First-principles data

When gaseous ZrF3(NMe2) (name: (dimethylamido)trifluorozirconium) is calculated with ωB97M-V//ωB97X-D3(BJ), the change in the cation's energy on relaxing from the neutral's geometry is -0.61 eV.